Simulation summary

Formula; Space group; Method; Result
CaCuF6Rb2; P4/mmm; r2SCAN; "density of states effective mass for electrons 32 m₀; 300 K effective density of conduction-band states NC 4.6e+21 cm^-3; E(next same-spin CB) − E(lowest CB) 3.40 eV; effective mass of a hole (m*h) 3.0 m₀; valence-band density-of-states effective mass 7.7 m₀; valence band effective density of states Nv at 300 K 5.4e+20 cm^-3"
ZnMnCr4Se8; F-43m; r2SCAN; "density of states effective mass for electrons 1.2 m₀; 300 K effective density of conduction-band states NC 3.3e+19 cm^-3; E(next same-spin CB) − E(lowest CB) 0.01 eV; opposite-spin CB edge relative to the overall CB minimum 0.17 eV; effective mass of a hole (m*h) 2.1 m₀; valence-band density-of-states effective mass 2.7 m₀"